First-principles data

According to PBE+D3(BJ), a sheet of HfSnS2Se2 (space group Pm) (1 layer) (remark: doubtful) has a WF of 6.03 eV.
At the r²SCAN level, the (100) surface of NaAlSi (space group P4/nmm) (10.2 Å film) shows a WF of 3.65 eV.